| Crystal | Space group | Case | Functional | Remark | Result |
|---|---|---|---|---|---|
| SBr | Aea2, No. 41 | under 2 GPa pressure | MS0 | - | calculated band gap 2.49 eV |
| rubidium hexachlorozirconate | R-3, No. 148 | ε_biax = +1.2% in the (11-20) plane | PET-MAD-S 1.6+D3(BJ) (machine-learned potential) | - | lowest optical phonon at the zone centre (negative if imaginary) 25.85 cm⁻¹ |
| ordered Ga1.75Al0.25NP | P3m1, No. 156 | - | r2SCAN+rVV10 | doubtful: it includes the strain energy of another functional's geometry | energy of formation -0.43 eV per atom |
| NaAlSnTeSe3 | P1 | - | r²SCAN | - | mean distance from Te to its 2 nearest neighbours 2.693 Å |
| Pd6In3Ti2Ga | Cmmm | - | r2SCAN+SOC | - | volume 16.4 Å³ per atom |
| CsAgPtF6 | P312, No. 149 | - | DD-PBE0 | - | calculated smallest direct gap 7.189 eV |
| NbWSiC3 | P3m1, No. 156 | ε_biax = +1.6% in the (10-10) plane | WC | - | calculated band gap 0.00 eV |
| ScNi4Ga | Cmmm, No. 65 | - | GGA-PBEsol | - | density of states within about 0.2 eV of the Fermi level 0.609 states/eV per atom; shear modulus (Hill average) 78.03 GPa; Young's modulus (Hill average) 203.0 GPa; Drude plasma energy (mean over directions) 3.945 eV; resistivity times mean free path, ρλ (mean over directions) 12.68 10⁻¹⁶ Ω m²; Poisson's ratio (Hill average) 0.300 |
| Ta5Cu | Cmmm, No. 65 | - | r²SCAN | - | resistivity at 300 K 44.8 μΩ cm |
| Ti4N3 | Cmmm | - | GGA-PBEsol | without LO-TO splitting | top optical phonon 643 cm⁻¹ |
| Ba2SrIn2O6 | C2/m, No. 12 | - | TASK | - | calculated band gap 3.03 eV |
| ZrTiAg | I4mm | +1% uniaxial strain along [100] | DFT-LDA | - | density of states within about 0.2 eV of the Fermi level 0.732 states/eV per atom; mean Fermi velocity 3.149 10⁵ m/s |
| ScCo2Ag | P4/mmm, No. 123 | - | GGA-PBEsol | - | longitudinal speed of sound in a polycrystal 5.441 km/s; transverse speed of sound in a polycrystal 2.914 km/s; elastic Debye temperature 404.3 K |
| K2ScF5 | P4/mmm | - | GGA-PBEsol | without LO-TO splitting | top optical phonon 544 cm⁻¹ |
| ThSeF2 | Pmmn, No. 59 | - | r²SCAN | - | hole mass (harmonic mean over directions) 0.519 m_e |
| ScAgCuMg | F-43m, No. 216 | - | SevenNet-l3i5 (machine-learned potential) | - | shear modulus (Hill average) 22.63 GPa; Young's modulus (Hill average) 61.55 GPa; elastic constant C11 92.68 GPa; elastic constant C12 63.47 GPa; elastic constant C44 30.36 GPa; Poisson's ratio (Hill average) 0.360 |